Calculated properties

Task: estimate the r2SCAN+rVV10 result for the reaction O-H* + SiMe3Cl + NMe3 → O-SiMe3* + NMe3·HCl (first ligand exchange) on low-cristobalite SiO2(101) with 4.9 single silanol groups per square nanometre (1.63 nm² cell) (remark: this method missed its lab check on barriers; a lower path may exist; the relay never takes the proton).
Answer: ΔE‡ (from the adsorbed state) 1.19 eV, saddle-point energy relative to the separated reactants -0.28 eV and backward barrier from the adsorbed products 1.14 eV

Task: estimate the HSE06-D3(BJ)//r2SCAN+rVV10 with a ωB97M-V cluster correction result for the reaction H(g) + CH3* → CH4(g) (abstraction by a radical) at a surface C atom on 4H-SiC(000-1) passivated with hydrogen except at the sites involved (a neighbouring C bears H, 0.98 nm² cell) (remark: r2SCAN+rVV10 missed its lab check on barriers).
Answer: intrinsic activation energy (adsorbed state to transition state) 1.28 eV, relative energy of the TS (separated reactants = 0) 1.31 eV, backward activation energy from the adsorbed product complex 2.34 eV and overall energy barrier including desorption (largest rise from any state to a subsequent one) 1.31 eV

Task: estimate the RPBE//r2SCAN+rVV10 result for the reaction CF3COOH → O2CCF3* + H* on clean ruthenium (0001) surface (1.01 nm² cell) (remark: r2SCAN+rVV10 missed its lab check on barriers).
Answer: barrier height measured from the adsorbed state 0.03 eV and ETS − E(separated reactants) 0.21 eV

Q: What does r2SCAN+rVV10 give for the reaction N-H* + SiH3(NSi2H6) → N-SiH3* + disilazane on amorphous Si3N4 film surface with NH2 and NH site densities of 4.3 and 4.3 nm⁻², respectively (1.16 nm² cell) (remark: this method missed its lab check on barriers; its edge-sharing tetrahedra may be unusually reactive; one patch of a glass that a learned potential made; the slab has a lower form)?
A: The barrier height measured from the adsorbed state is 1.01 eV and the ETS − E(separated reactants) is 0.32 eV.

Task: estimate the RPBE//r2SCAN+rVV10 result for the reaction H* + H* → H2(g) (recombinative desorption) at neighbouring atoms of two dimers in one row (Si-H and Si-H) on otherwise clean Si(001)-2×1 with one As atom in the nearest top site of the same kind that isn't bonded to the site (2.36 nm² cell) (remark: r2SCAN+rVV10 missed its lab check on barriers; a bare dimer is flat rather than buckled in some state).
Answer: barrier height 2.08 eV and backward barrier from the adsorbed products 0.15 eV

Task: estimate the r2SCAN+rVV10 result for the etch step H(g) → H (on its neighbour Si), with the surface's Ge-Si parted (the first reaction of H• near the Ge-Si dimer bond of (*Si)2(*SiF)GeF) on Si0.5Ge0.5(100)-(2×1) with one F per dimer atom (at a site where one Si atom starts bonded to F at 1.59, Ge at 2.38, Ge at 2.39, Ge at 2.46 Å, 1.22 nm² cell) (remark: this method missed its lab check on barriers; another bond may react more easily; no saddle was found; one random arrangement of the alloy; semilocal DFT tends to lower or remove radicals' barriers).
Answer: reaction barrier with respect to the path's starting point 0.00 eV

Task: estimate the HSE06-D3(BJ)//r2SCAN+rVV10 result for the reaction Ru(EtCp)2 → Ru(EtCp)* + EtCp* (Ru(EtCp)2 = bis(ethylcyclopentadienyl)ruthenium) on amorphous TiO2 with 4.1 OH per nm² (1.46 nm² cell) (remark: r2SCAN+rVV10 missed its lab check on barriers; a higher saddle may lie on the way; one patch of a glass that a learned potential made; the saddle covers only part of the step; the saddle may be that of another motion).
Answer: barrier height measured from the adsorbed state 3.41 eV and ETS − E(separated reactants) 1.93 eV

Task: estimate the rev-vdW-DF2//r2SCAN+rVV10 result for the reaction Mo(C6H6)2 → C12H11Mo* + H* (by C-H scission) at a full inhibitor layer of butanethiol (bound by BuSH → C4H9S* + ½ H2; 5.9 per nm²), less one molecule per cell, on clean molybdenum (110) surface (1.54 nm² cell) (remark: not checked against measurements; a spectator ligand has slipped on or left its metal).
Answer: barrier height measured from the adsorbed state 3.36 eV

Q: What does rev-vdW-DF2//r2SCAN+rVV10 give for the reaction SiH2(g) + Cl* → SiH2Cl* (insertion in a surface bond) at a surface Ge atom on Ge(111)-Cl surface (1.25 nm² cell) (remark: not checked against measurements; a barrierless path may exist; other bonds change too; the products lie above the transition state; the saddle covers only part of the step)?
A: The barrier height with respect to the start of the path is 1.00 eV.

Q: What does rev-vdW-DF2//r2SCAN+rVV10 give for the reaction Hf(MeCp)2Me(OMe) → Hf(MeCp)2(OMe)* + Me* (Hf(MeCp)2Me(OMe) = methoxo(methyl)bis(methylcyclopentadienyl)hafnium) on hydroxylated monoclinic ZrO2 (-111) surface with a bridging OH density of 4.5 nm⁻² (1.33 nm² cell) (remark: r2SCAN+rVV10 missed its lab check on barriers; includes a rearrangement of the surface)?
A: The barrier height measured from the adsorbed state is 1.03 eV.

Q: What does HSE06-D3(BJ)//r2SCAN+rVV10 give for the reaction O-H* + AlMe3 → O-AlMe2* + CH4 (first ligand exchange) on hydroxylated monoclinic HfO2(-111) surface with terminal and bridging OH densities of 2.3 and 2.3 nm⁻², respectively (1.31 nm² cell) (remark: r2SCAN+rVV10 missed its lab check on barriers)?
A: The ΔE‡ (from the adsorbed state) is 0.61 eV, the saddle-point energy relative to the separated reactants is -1.62 eV and the backward barrier from the adsorbed products is 1.73 eV.

Q: What does HSE06-D3(BJ)//r2SCAN+rVV10 give for the reaction O-SnMe3* + H2O → O-SnMe2(OH)* + CH4 (co-reactant's ligand exchange; following O-H* + SnMe4 → O-SnMe3* + CH4; the grafted Sn is bonded to one O of the surface) on a-InGaZnO4 surface, OH coverage 6.9 nm⁻² (1.16 nm² cell) (remark: r2SCAN+rVV10 missed its lab check on barriers; a lower path may exist; one patch of a glass that a learned potential made)?
A: The ΔE‡ (from the adsorbed state) is 1.61 eV, the saddle-point energy relative to the separated reactants is 0.92 eV, the backward barrier from the adsorbed products is 1.84 eV and the overall energy barrier including desorption (largest rise from any state to a later one) is 1.61 eV.

Q: What does r2SCAN+rVV10 give for the reaction Si-H* + SiHCl3 → Si-SiHCl2* + HCl (ligand exchange on a hydrogen-ended surface) on Si(100)-2×1 with both atoms of every dimer capped by a single H (1.18 nm² cell) (remark: not checked against measurements)?
A: The ΔE‡ (from the adsorbed state) is 1.91 eV, the saddle-point energy relative to the separated reactants is 1.64 eV, the backward barrier from the adsorbed products is 1.19 eV and the overall energy barrier including desorption (largest rise from any state to a later one) is 1.91 eV.

Q: What does rev-vdW-DF2//r2SCAN+rVV10 give for the reaction Ga(CH3)3(g) + H* → Ga(CH3)2* + CH4(g) (exchange with a surface group; the molecule's C atom bonds to the surface group's H atom, and the rest of the molecule stays on the surface) at a surface P atom on H-covered GaP(001)-2×2 (one H on each dimer, 1.18 nm² cell) (remark: not checked against measurements)?
A: The ΔE‡ (from the adsorbed state) is 1.06 eV, the saddle-point energy relative to the separated reactants is 0.29 eV, the backward barrier from the adsorbed products is 1.25 eV and the overall energy barrier including desorption (largest rise from any state to a later one) is 1.06 eV.

Task: estimate the optB88-vdW//r2SCAN+rVV10 result for the reaction Mo(NtBu)2(NMe2)2 → Mo(NtBu)2(NMe2)* + NMe2* (Mo(NtBu)2(NMe2)2 = bis(tert-butylimido)bis(dimethylamido)molybdenum) at a full inhibitor layer of aniline (bound by aniline → C6H6N* + ½ H2; 4.5 per nm²) on bare TiN(100) (1.78 nm² cell) (remark: not checked against measurements; from a constrained structure, not a true saddle; its electronic state is in doubt).
Answer: barrier height measured from the adsorbed state 5.52 eV

Task: estimate the HSE06-D3(BJ)//r2SCAN+rVV10 result for the ligand transfer F* + SiCl4 → Cl* + SiFCl3, which hands Cl to a top Zn atom (originally bonded to 4 F and 1 O) on fluorinated wz-ZnO(10-10), 11.9 F nm⁻² (1.34 nm² cell) (remark: r2SCAN+rVV10 missed its lab check on barriers; the surface is metastable, as it has a lower form).
Answer: barrier height measured from the adsorbed state 0.61 eV, transition-state energy vs. reactants at infinite separation 0.05 eV, backward barrier from the adsorbed product state 1.60 eV and overall barrier including desorption (largest rise from any state to a later one) 0.61 eV

Q: What does optB88-vdW//r2SCAN+rVV10 give for the reaction O-H* + CoCp(CO)2 → O-Co(CO)2* + CpH (CoCp(CO)2 = dicarbonyl(cyclopentadienyl)cobalt) on Cu2O(100) with 5.6 bridging OH per nm² (a model of copper's native oxide) (1.43 nm² cell) (remark: r2SCAN+rVV10 missed its lab check on barriers; its electronic state is in doubt)?
A: The barrier height measured from the adsorbed state is 1.51 eV and the ETS − E(separated reactants) is 0.68 eV.

Q: What does r2SCAN+rVV10 give for the etch step *ReBr2 + *Br → ReBr3(g) (the Re is an adatom, and takes Br from the terrace) on Re(0001) with 1.0 Br per nm² on its terrace (1.05 nm² cell) (remark: not checked against measurements)?
A: The energy barrier referenced to an intermediate is 1.40 eV and the reverse reaction barrier with an intermediate as the initial state is 0.28 eV.

Task: estimate the ωB97M-V//r2SCAN+rVV10 result for the etch step *Sr + *OH + HF(g) + NH3(g) → *Sr-F + H2O(g) + NH3(g) (HF turning OH into H2O, with NH3 as the proton's relay, with its F going to Sr) on hydroxylated tetragonal SrTiO3(001), SrO-ended, with 3.3 OH that bridge two Sr and 3.3 lattice OH per nm² (1.21 nm² cell) (remark: not checked against measurements; a barrierless path may exist; a higher saddle may lie on the way; the saddle covers only a later part of the step; the saddle may be that of another motion; the surface is metastable, as it has a lower form).
Answer: reaction barrier with respect to the path's starting point 0.02 eV, transition-state energy vs. reactants at infinite separation -1.43 eV and overall barrier including desorption (largest rise from any state to a later one) 1.27 eV

Task: estimate the rev-vdW-DF2//r2SCAN+rVV10 result for the etch step *CoI + *I → CoI2(g) (the Co is an adatom, and takes I from the terrace) on (0001) surface of cobalt carrying 1.2 I per nm² on the terrace (0.84 nm² cell) (remark: not checked against measurements).
Answer: activation energy barrier 0.08 eV and backward barrier from the adsorbed product state 0.04 eV

Task: estimate the PBE0-D3(BJ) on r2SCAN+rVV10 geometries result for the reaction Si-O + H2O → Si-OH + H-O of one molecule with one Si-O bond in a-Al2SiO5 (at one 1.66 Å bond picked as typical, with the attacked Si bonded to 4 O, and the leaving O to 1 Si and 2 Al at angles of 106° and 116° to the bond) (remark: barely checked against measurements; a learned potential made the glass; other bonds change too; probably about 0.2 eV too low, to judge by coupled cluster on molecules; the search is unsure in glasses with a metal; the highest of 2 saddles; includes the molecule's move from another atom, where it may react more easily; the attacked bond doesn't fully break; a higher saddle may lie on the way).
Answer: activation energy relative to the molecule's lowest-energy state next to the bond 2.12 eV

Q: What does ωB97M-V//r2SCAN+rVV10 give for the reaction Ru(EtCp)* + H2 → RuH* + EtCpH on amorphous Ta2O5 surface with 4.7 OH groups per nm² after bis(ethylcyclopentadienyl)ruthenium reacts with O-H* to form O-Ru(EtCp)* and release ethylcyclopentadiene (1.27 nm² cell) (remark: not checked against measurements; a lower path may exist; one patch of a glass that a learned potential made; the adsorbed molecule has a nearly broken bond; the saddle covers only part of the step; the slab has a lower form)?
A: The barrier height measured from the adsorbed state is 1.59 eV.

Task: estimate the HSE06-D3(BJ)//r2SCAN+rVV10 result for the reaction Si2H6(g) → Si2H5* + H* (dissociative adsorption; Si2H5 goes to the Sb atom and H to the Si atom) at the two atoms of one dimer (bare Si and bare Sb) on clean Si(001) 2×1 (2.36 nm² cell) (remark: r2SCAN+rVV10 missed its lab check on barriers; the saddle covers only part of the step).
Answer: ΔE‡ (from the adsorbed state) 0.40 eV and saddle-point energy relative to the separated reactants -0.43 eV

Task: estimate the r2SCAN+rVV10 result for the reaction SiH4(g) → SiH3* + H* (dissociative adsorption; SiH3 goes to the As atom and H to the Al atom) at two bonded surface atoms (bare Al and bare As) on bare AlAs (110) surface (1.36 nm² cell) (remark: this method missed its lab check on barriers).
Answer: intrinsic activation energy (adsorbed state to transition state) 0.76 eV, relative energy of the TS (separated reactants = 0) 0.31 eV, Ea (reverse) 1.06 eV and overall barrier height, max(Ej − Ei) over all states i and later states j 0.76 eV